r2SCAN gives a Ga atom (bonded to 4 O; 3.48 Å from the defect) at interstitial H (charge +1; as a hydroxyl; nearest metals Zn at 2.4 Å, Ga at 2.5 Å, Zn at 2.7 Å, Zn at 3.3 Å and Zn at 3.3 Å) in InGaZnO4 (amorphous, low density, 4.75 g/cm³) (remark: not checked against measurements; a learned potential made the glass; includes a lasting rearrangement of the glass; without the cell's charged background, about 0.2 eV higher per unit of positive charge; with the core hole its sign may differ) an initial-state Ga 1s binding-energy shift (relative to its element's mean in the defect-free film) of 0.17 eV and an initial-state Ga 1s binding-energy shift (relative to the same atom without the defect) of -0.20 eV. ωB97M-V/SMD//B3LYP-D4 predicts that the intermediate species in Si–N bond rupture through attack of HF2⁻ on Si(OH)3-NHCH3 (a molecular model of SiCN) in aqueous medium (3 further explicit waters, etchant at 1 mol/L, associative path; at this point: adduct) has a Si-N Wiberg bond order (bond to the leaving group) of 0.40, an intrinsic atomic orbital charge on the central Si of 1.89 e, an intrinsic atomic orbital charge on the leaving N of -0.62 e and a Si-F Wiberg bond order (new bond) of 0.51. r²SCAN ΔSCF on HSE06 geometries predicts that a Hf atom (bonded to 6 O at 1.99 to 2.71 Å; 2.2 Å from the defect's centre; 0.7 Å into the amorphous HfO2 from the interface) at an O vacancy (charge +2; 0.3 Å into the amorphous Al2O3 from the interface) in a stack of non-crystalline HfO2 layer over a non-crystalline Al2O3 underlayer (remark: atoms' shifts narrowly missed their lab check; one small model of the interface; includes a wider rearrangement of the stack; atoms move off their sites; the defect has rebonded away from its first site; the frozen core made Hf's shifts 21% too large in test molecules; not converged with the cell's size) has a core-level Hf 4f binding-energy shift (relative to the mean line inside the amorphous HfO2 without the defect) of 0.84 eV. ωB97M-V//ωB97X-D3(BJ) predicts that the gas-phase dissociation EtPO3H2⁺ → PO(OH)2 + C2H5⁺ (parent molecule: ethylphosphonic acid) (remark: not checked against measurements) has a dissociation energy at 0 K of 1.88 eV. r²SCAN+rVV10 predicts that aniline adsorbed on AlN(0001), with NH2 on three in four of the top Al atoms and NH3 on the rest (coverage 1.00 per nm², intact) (remark: the slab has an unscreened polarization field) has a shortest nonbonded distance from adsorbate H to surface N of 2.64 Å. r²SCAN+rVV10 gives HBr on Ru(0001) with one hcp-hollow O per four surface Ru atoms in a (2×2) arrangement (coverage 0.99 per nm², intact) (remark: not checked against measurements; at best metastable, as a reacted form is lower in r2SCAN+rVV10) an adsorption energy (negative if bound) of -0.84 eV. transition-state theory on PBEsol with r²SCAN+rVV10's prefactor gives Mn adatom at a close-packed Cu(100) step (remark: the same calculation in r2SCAN+rVV10 missed its lab check on barriers) a rate per path of descending the step by a hop (25 °C) of 0.021 s⁻¹, a rate per path of descending the step by a hop (100 °C) of 15 s⁻¹, a rate per path of descending the step by a hop (250 °C) of 29000 s⁻¹ and a rate per path of descending the step by a hop (400 °C) of 1.9e+06 s⁻¹. r²SCAN+rVV10 predicts that the etch step *Hf + *NH2 + HF(g) + NH3(g) → *Hf-F + NH3(g) + NH3(g) (HF turning NH2 into NH3, with NH3 as the proton's relay) on aminated monoclinic-phase HfO2(001) whose surface holds 3.8 bridging NH2 and 3.8 bridging OH per nm² (1.06 nm² cell) (remark: not checked against measurements; a lower path may exist; the surface is metastable, as it has a lower form) has an activation barrier (from the adsorbed state) of 0.08 eV, a transition-state energy (relative to the separated reactants) of -1.39 eV and a reverse barrier (from the adsorbed products) of 0.61 eV. LDA gives In-substituted wurtzite AlN (8.33% cation-site substitution) ((0001) film at -2% biaxial strain, one quasi-random Al44In4N48 cell, lowest unconstrained path found for polarization reversal in 48 formula units) (remark: not checked against measurements) a switching barrier of 103.5 meV per formula unit. r²SCAN+rVV10 gives Se_ad on free-standing ML GaSe (remark: such values missed their lab check) a transition level above valence band (+2/+1) of -0.70 eV, a transition level below conduction band (+2/+1) of 3.29 eV and a transition level relative to the vacuum level (+2/+1) of -6.78 eV. scalar-relativistic r²SCAN predicts that an isolated pair of neutral Co and Au atoms (lowest electronic state found, the interaction energy over the bare nuclei's repulsion) (remark: not checked against measurements; r2SCAN's free Co atom has a configuration that isn't the lowest in CCSD(T)) has a screening function (1 Å apart) of 0.00522, a screening function (1.1 Å apart) of 0.00361, a screening function (1.2 Å apart) of 0.00249, a screening function (1.3 Å apart) of 0.00170, a screening function (1.4 Å apart) of 0.00113 and a screening function (1.5 Å apart) of 0.000734. r²SCAN-D4//ωB97X-D3(BJ) predicts that dissociative electron attachment to gas-phase RuBr2(CO)4 yielding RuBr(CO)4⁻ + Br (remark: not checked against measurements) has a thermochemical threshold energy at 0 K of -0.29 eV. r²SCAN+rVV10 predicts that a c-ZrO2 (111) slab in vacuum (Fm-3m, 5 cation layers) (with 4 H2O taken up on each face per 45 Å² cell) (remark: not checked against measurements; the film left that phase as it relaxed, and what it became depends on the search) has a mean cation Bader charge in cation layer 1 (counted from the surface, mean of both faces) of 2.69 e, a mean cation Bader charge in cation layer 2 (counted from the surface, mean of both faces) of 2.69 e and a mean cation Bader charge in cation layer 3 (counted from the surface, mean of both faces) of 2.69 e. scalar-relativistic CCSD(T) predicts that an isolated neutral B–Br atom pair (lowest electronic state found, classical scattering by the repulsive part of the potential, by centre-of-mass energy) (remark: not checked against measurements) has a momentum-transfer cross section (at 100 eV) of 2.37 Å², a momentum-transfer cross section (at 300 eV) of 1.25 Å², a momentum-transfer cross section (at 1000 eV) of 0.552 Å² and a momentum-transfer cross section (at 3000 eV) of 0.221 Å². ωB97M-V//ωB97X-D3(BJ) predicts that the gas-phase dissociation IrMe(CO)4 → Ir(CO)4 + CH3 (remark: not checked against measurements) has a bond dissociation energy at 0 K of 2.37 eV. ωB97M-V//ωB97X-D3(BJ) gives the gas-phase dissociative electron attachment e⁻ + SbH2Me → SbHMe⁻ + H (remark: not checked against measurements) a thermochemical threshold energy at 0 K of 1.72 eV.